Computed values

Task: estimate the scalar-relativistic PBE0 result for a free pair of neutral iron and nickel atoms (lowest electronic state found, relative to the separate atoms) (remark: not checked against measurements).
Answer: interaction potential at an internuclear distance of 0.25 Å 7811.7 eV, interaction potential at an internuclear distance of 0.3 Å 5044.0 eV, interaction potential at an internuclear distance of 0.35 Å 3437.0 eV, interaction potential at an internuclear distance of 0.4 Å 2421.7 eV, interaction potential at an internuclear distance of 0.45 Å 1659.7 eV and interaction potential at an internuclear distance of 0.5 Å 1155.0 eV

Task: estimate the r2SCAN+rVV10 result for a previously adsorbate-free noncrystalline HfO2 surface in which 0.8 oxygen atoms per nm² have been exchanged for sulfur (1.20 nm² cell) (remark: one patch of a glass that a learned potential made).
Answer: number of back bonds broken in the simulation cell 0.0

Q: What does B2GP-PLYP-D3(BJ)//ωB97X-D3(BJ) give for the gas-phase dissociative ionization e⁻ + MoO(OEt) → Mo(OEt) + O⁺ + 2 e⁻ (remark: not checked against measurements)?
A: The thermodynamic threshold (T = 0 K) is 20.61 eV.

Q: What does r2SCAN on r2SCAN+rVV10 geometries give for one He atom in amorphous SiOCN containing 11 atomic percent hydrogen (modeled as Si40O40N18C10H14) (at one cell's bottleneck, in a ring of 9 Si, 1 C, 3 N and 5 O atoms, centred 2.14 Å from the nearest atom of the undisturbed glass, closest contact He to H 2.19 Å) (remark: not checked against measurements; the glass is a bond-switching model)?
A: The activation energy for permeation, from the gas phase to the top of the easiest path through the glass is 0.34 eV and the Ea for diffusion (highest transition state on the easiest route through the glass vs. the most stable site) is 0.34 eV.

Task: estimate the rev-vdW-DF2 result for BN_ads → B_ads + N_ads on the (0001) surface of ruthenium (remark: this method missed its lab check).
Answer: ETS − EIS, with the adsorbed reactant as initial state 1.05 eV

Q: What does r2SCAN+rVV10 give for Ruddlesden-Popper Sr2TiO4 with 4 Sr replaced by Ca per 4 formula units (lowest arrangement found, stress-free, space group P-421m) (remark: not checked against measurements)?
A: The Δr_max(O) from the ideal site is 0.34 Å.

Q: What does PW6B95-D3(BJ)//ωB97X-D3(BJ) give for the gas-phase protolysis Ir(acac)(CO)2 + HN(CH3)2 → Ir(N(CH3)2)(CO)2 + Hacac (Hacac: acetylacetone (enol), acac: acetylacetonate) (remark: the same calculation in ωB97M-V missed its lab check on transition metals' reaction enthalpies)?
A: The heat of reaction ΔH at 298 K is 120.2 kJ/mol.

Q: What does r2SCAN meta-GGA give for substitutional N on the O site in amorphous In-Ga-O (In:Ga = 1:1) (remark: a learned potential made the glass; not checked against measurements, and a related check on crystals missed)?
A: The width (standard deviation) of the distribution over sites of V_O filling energies (from half a molecule of N2, charge going from 0 to -1, EF = E_CBM) is 0.53 eV and the width (standard deviation) of the distribution over sites of V_O filling energies (from half a molecule of N2, charge going from +2 to -1, EF = E_CBM) is 0.95 eV.

Task: estimate the r2SCAN on HSE06 geometries result for V_Ga–Al_Ga in IGZO (InGaZnO4) (P2/m) (Ga and Zn ordered in rows, charge -2, spin 1/2, about Cs symmetry, nucleus: O with 1 Al at 1.83 Å and 2 Zn at 2.08 Å, with the most spin).
Answer: quadrupolar coupling constant χ of oxygen-17 -9.09 MHz and N↑ − N↓ in the atom's Voronoi cell 0.664 electrons

Q: What does PBEsol (partly with r2SCAN force constants) + T-matrix and Boltzmann transport give for a F_As center in zincblende indium arsenide (charge +2, F relaxed off the site, no free-carrier scattering, 1e20 defects/cm³) (remark: the same calculation in r2SCAN missed its lab check on dopants that give free carriers; the host's gap nearly or wholly closes in this functional; rough, as a distortion around the defect is nearly unstable)?
A: The κL (300 K, defect mass perturbation only) is 18.8 W/m·K.

Task: estimate the r2SCAN+rVV10 with HSE06 band edges result for a F_Sb center in zincblende indium antimonide (F-43m) (in the growth that favours it most, with chemical potentials relative to the elements of -3.79 eV for F and -0.41 eV for Sb) (remark: an unsure finite-size correction; the defect may not keep this charge in a larger cell; not checked against measurements).
Answer: energy of formation for net charge -1 with the electron chemical potential at the VBM 2.57 eV

Q: What does r2SCAN+rVV10 give for the reaction Hacac → C5H7O2* + H* (by C-H scission; Hacac = acetylacetone (enol)) on disordered RuO2 layer on Ru(0001), with 3.8 OH per nm² (a model of ruthenium's native oxide) (1.57 nm² cell) (remark: not checked against measurements; one patch of a glass that a learned potential made)?
A: The reaction energy before product desorption, relative to the separated reactants is -1.31 eV.

Task: estimate the rev-vdW-DF2 result for the reaction CHCCHCC* → CCCHCC* + H* on Al/Ni-terminated NiAl(110).
Answer: stretched C-H bond length in the TS geometry (bond breaking) 1.62 Å, abs(ν_imag) at the TS, rigid slab 811 cm⁻¹, net Bader charge of the adsorbate at the transition state -2.27 e and ΔE_ZPE‡ for the forward reaction -0.15 eV

Task: estimate the ωB97M(2)//PBE0-D3(BJ) result for the gas-phase reaction HfCpEt3 → HfCpHEt2 + C2H4 (remark: not checked against measurements).
Answer: heat of reaction at 298 K (ΔH, negative if exothermic) 112.7 kJ/mol

Task: estimate the r2SCAN-D4//ωB97X-D3(BJ) result for the gas-phase dissociative electron attachment e⁻ + MoCpMe(CO) → MoCpMe⁻ + CO (remark: not checked against measurements; a ground state's spin is unsure).
Answer: thermodynamic threshold (T = 0 K) 1.52 eV

Task: estimate the scalar-relativistic r2SCAN result for a free pair of neutral gallium and lutetium atoms (lowest electronic state found, spin-unrestricted).
Answer: ⟨S²⟩ value at R = 0.8 Å 6.01, ⟨S²⟩ value at R = 0.9 Å 2.01, ⟨S²⟩ value at R = 1 Å 0.00, ⟨S²⟩ value at R = 1.1 Å 0.00, ⟨S²⟩ value at R = 1.2 Å 0.00 and ⟨S²⟩ value at R = 1.3 Å 0.00

Task: estimate the HSE06 ΔSCF on r2SCAN+rVV10 geometries result for a surface O atom (bonded to H and Al, and to W of the adsorbate; donating an H bond to O; 0.5 Å above the adsorbate-free surface's top heavy atom) beside intact adsorbed WF6 on hydroxylated α-Al2O3(0001), with 15.3 bridging OH per nm² (coverage 0.73 per nm²) (remark: its lab check passed, but had no case like this; a bond of the surface opens).
Answer: O 1s BE (vs. E_vac of the adsorbate-free surface, one-point calibration to experiment) 536.56 eV and O 1s binding energy shift relative to the substrate peak 2.41 eV

Task: estimate the r2SCAN+rVV10//rev-vdW-DF2 result for the reaction Ir(CH2CHCHCH2)Cp(g) + 47/2 H2O2(g) → Ir(s) + 9 CO2(g) + 29 H2O(g) (remark: this method missed its lab check, putting depositions too far uphill).
Answer: reaction energy (electronic) -77.04 eV, Gibbs reaction energy at 200 °C, all gases at 1 bar each -86.13 eV, Gibbs reaction energy at 300 °C, all gases at 1 bar each -87.93 eV and Gibbs reaction energy at 400 °C, all gases at 1 bar each -89.69 eV

Task: estimate the RPBE + transition-state theory with r2SCAN vibrations result for OsSi (Pm-3m) (0.2 at.% excess Os) (remark: the same calculation in r2SCAN missed its lab check on diffusion in compounds; a lower path may exist).
Answer: -d ln D/d(1/kBT) at 300 °C, D being the net-transport (not tracer) diffusivity of Os 3.13 eV, log₁₀(D / cm² s⁻¹) for net Os transport at 100 °C (non-tracer) -48.1, log₁₀(D / cm² s⁻¹) for net Os transport at 300 °C (non-tracer) -33.3 and log₁₀(D / cm² s⁻¹) for net Os transport at 400 °C (non-tracer) -29.2

Task: estimate the LC-ωPBE-D3(BJ)/SMD//B3LYP-D4 result for the wet-etch step in which aqueous OH⁻ breaks the Ga-As bond of the GaAs cluster model Ga(OH)2(H2O)-AsH2 (6 further explicit waters, etchant at 1 mol/L, hydrolysis) (remark: this method missed its lab check; rough, as its top isn't a saddle; the metal has fewer neighbors than in many solids, so may react far more easily than its film; the metal may hold too few waters; ωB97M-V's barriers on metals are below measured ones).
Answer: Gibbs energy of activation at 25 °C taken as the largest increase from the reactants or any preceding minimum 74.9 kJ/mol and log10 of the pseudo-first-order Eyring rate constant per bond in s⁻¹ at 25 °C and 1 mol/L etchant -0.3

Task: estimate the r2SCAN on r2SCAN+rVV10 geometries result for the reaction B-O + HF → B-F + H-O of one molecule with one B-O bond in BSG (Si30B8O72, B:Si = 4:15) (at one 1.36 Å bond picked as typical, with the attacked B bonded to 3 O, and the leaving O to 1 B and 1 Si at an angle of 145° to the bond) (remark: not checked against measurements; the glass is a bond-switching model).
Answer: ΔE(free molecule + empty glass → pre-reaction complex) -0.35 eV

Task: estimate the ωB97M-V//ωB97X-D3(BJ) result for the WCl2⁻ + Cl dissociation channel of electron attachment to an isolated WCl3 molecule (remark: not checked against measurements; a ground state's spin is unsure).
Answer: thermodynamic threshold (T = 0 K) 2.31 eV

Q: What does ωB97M-V//ωB97X-D3(BJ) give for gaseous IrOF (name: fluorooxoiridium)?
A: The S–T gap E_triplet − E_singlet (without ZPVE) is 0.55 eV.

Task: estimate the dielectric-dependent range-separated hybrid r2SCAN result for interstitial Si inside the layer in free-standing monolayer 2H-MoSe2 (remark: the defect holds the carrier little better than the perfect sheet does; the same atoms are lower as another defect; a charge is only barely stable; such values missed their lab check).
Answer: (0/1-) defect level above the top of the valence band 2.35 eV, (0/1-) defect level below the bottom of the conduction band 0.08 eV and absolute (0/-1) transition level (vacuum level = 0) -3.63 eV

Task: estimate the ωB97M-V/SMD//B3LYP-D4 with 12 explicit outer waters result for the aqueous species C6H9NO6 (singlet, protonated at amine N and carboxyl O ×2; ligand, in any protonation state: nitrilotriacetate) (remark: a structure keeps a stray imaginary mode).
Answer: average total charge on the outer waters (IAO analysis) 0.04 e

Q: What does r2SCAN+rVV10 give for one Ar atom on free-standing monolayer 1H-MoS2 with one Mo vacancy (at the transition state for passing through)?
A: The theoretical gap between the highest occupied and lowest unoccupied states at Γ for a sheet supercell of 80 atoms is 0.54 eV.

Task: estimate the B2GP-PLYP-D3(BJ)//ωB97X-D3(BJ) result for the gas-phase dissociative ionization e⁻ + IrMeF3 → IrF3 + CH3⁺ + 2 e⁻ (remark: not checked against measurements; a ground state's spin is unsure).
Answer: thermodynamic threshold (T = 0 K) 11.90 eV

Q: What does r2SCAN+rVV10 give for a Cl atom (in Cl3Zr; bonded to Zr; one of 3 alike) of reacted ZrCl4 (split into Cl3FZr (with F from the slab, on F) and Cl (on Si)) on Si(100)-(2×1) with two F atoms per dimer, one at each end (coverage 0.85 per nm²) (remark: other products may be lower)?
A: The internuclear distance of the chlorine-zirconium bond is 2.33 Å and the height relative to the topmost heavy atom of the surface before adsorption is 2.6 Å.

Q: What does r2SCAN meta-GGA give for wurtzite-type GaN with antimony substituted on 33.3% of the cation sites (stress-free, one quasi-random Ga32Sb16N48 cell) (remark: the same calculation in r2SCAN+rVV10 missed its lab check)?
A: The high-frequency relative permittivity ε∞ perpendicular to c is 7.88 and the ion-clamped dielectric constant parallel to c is 9.00.

Q: What does HSE06-D3(BJ)//r2SCAN+rVV10 give for the reaction [C2H3O2]* + MoCl5 → Cl* + [C2H3O2]MoCl4 at a full inhibitor layer of acetic acid (bound by AcOH + OH* → C2H3O2* + H2O; 3.4 per nm²), less one molecule per cell, on amorphous SiO2 surface with an OH density of 4.1 nm⁻² (1.45 nm² cell) (remark: not checked against measurements; one patch of a glass that a learned potential made; the slab has a lower form)?
A: The reaction energy before product desorption, relative to the separated reactants is -0.79 eV and the ΔE, separated reactants → separated products is 0.06 eV.

Q: What does r2SCAN+rVV10 give for a surface Zn atom (bonded to 3 O, and to N of the adsorbate; 0.7 Å below the adsorbate-free surface's top heavy atom) beside the adsorbed product of the step O-H* + Zr(NMe2)4 → O-Zr(NMe2)3* + HNMe2 on hydroxylated wurtzite ZnO(0001), with 5.6 bridging OH per nm² (coverage 0.92 per nm²) (remark: the slab has an unscreened polarization field; the product may have lower forms)?
A: The shortest Zn-O bond distance is 2.10 Å, the max. Zn-O bond distance is 2.20 Å and the length of the Zn-N bond to the adsorbed species is 2.16 Å.

Task: estimate the ωB97X-D3(BJ) result for gaseous ScCl3(CO) (name: carbonyltrichloroscandium).
Answer: center-to-ligand Sc-Cl separation 2.280 Å, d(Sc–C) 2.440 Å, C-Sc-Cl bond angle (min.) 93 degrees, largest C–Sc–Cl bond angle 94 degrees, Cl-Sc-Cl bond angle (min.) 119 degrees and largest chlorine–scandium–chlorine bond angle 120 degrees